TASK run on an In vacancy with added H near the interface of amorphous Al2O3 on bixbyite In2O3(001), 3.7 Å into the bixbyite In2O3 from interface 1 (remark: one site in one model; a metastable level in HSE06; the same calculation in HSE06 missed its lab check) finished: thermodynamic charge transition level ε(+1/0) above the valence-band maximum of bixbyite In2O3 = 0.90 eV, thermodynamic charge transition level ε(0/-1) above the valence-band maximum of bixbyite In2O3 = 0.40 eV, thermodynamic charge transition level ε(-1/-2) above the valence-band maximum of bixbyite In2O3 = 0.56 eV